DFT results

Compound  Space group  Case  Theory  Theoretical E$_{gap}$ [eV]  experiment
Mg$_{2}$YGa$_{4}$ intermetallic  C2/c, monoclinic  (001) surface plane, 8.7 Å slab  DFT-LDA  0.00  -
V5Pd  C2/m  (100) surface, 13.3 Å film  HISS  0.00  -
Hf2ZnN  R-3m  (11-20) surface, 9.6 Å film  r2SCAN meta-GGA  0.00  -
Co  -  (0001) film, about 15 Å thick, with Ni for the outermost Co  HSE06 hybrid DFT  0.00  -
Mg3BN3  P63/m  (0001) surface, 11.2 Å film  WC  1.99  -
gold copper tin antimonide (Au$_{2}$Cu$_{2}$SnSb)  I4mm, tetragonal  -  HISS  0.00  -
Rh$_{5}$Al intermetallic  P4/mmm, tetragonal  (110) surface plane, 7.7 Å slab  HSE06 hybrid DFT  0.00  -
KAuSeS  I4/m, tetragonal  -  r2SCAN meta-GGA  1.13  -
Rh2Co3  R-3m  (10-11) surface, 11.2 Å film  optPBE-vdW  0.00  -
alpha-ZrI2  P21/m  sheet, 2 layers  r2SCAN meta-GGA  0.43  bulk ZrI2 (α (β-MoTe2 type), P21/m): band gap = 0.1 eV (approximate, electrical)
Sc$_{2}$HfRu$_{3}$ intermetallic  P4/mmm, tetragonal  (101) surface plane, 9.1 Å slab  HSE12  0.00  -
lead cadmium sulfide (Pb$_{5}$CdS$_{6}$)  C2/m, monoclinic  -  DFT (PBEsol)  0.66  -
Mg2GeO4  Pbam  (110) surface, 8.9 Å film  r2SCAN meta-GGA  2.11  Mg2GeO4 (spinel, Fd-3m): optical gap = 5.1 eV (film, spectroscopic ellipsometry)
Sr$_{2}$PdZn intermetallic  R3m, rhombohedral  (11$\bar{2}$0) surface plane, 4.4 Å slab  DFT (PBEsol)  0.00  -
chalcopyrite lithium aluminum telluride  -  -  DFT-LDA  2.28  -
Ag5F3Br2  C2/m  (100) surface, 15.4 Å film  HSE06 hybrid DFT  1.15  -